compound & space group & case & experiment & theory & result \\
\hline
RuPtAgAl & F-43m & - & - & DFT-HSE06 & density of states within about 0.2 eV of the Fermi level 0.625 states/eV per atom; mean Fermi velocity 5.669 10⁵ m/s; shear modulus (Hill average) 62.42 GPa; Young's modulus (Hill average) 169.5 GPa; elastic constant C11 250.0 GPa; elastic constant C12 172.7 GPa \\
CInTi$_{2}$ MAX phase & - & -2.25% uniaxial strain along [0001] & unstrained CInTi2 (P63/mmc): band gap 0 eV (a metal, no gap) & DFT-HSE06 & theoretical band gap 0.00 eV \\
Br$_{4}$CsHfI$_{2}$Rb & Cm & - & - & MS-PBEl & volume 45.0 Å³ per atom \\
NiPSr$_{2}$ & Amm2 & - & - & HSE12s & density of states within about 0.2 eV of the Fermi level 0.647 states/eV per atom; mean Fermi velocity 2.894 10⁵ m/s \\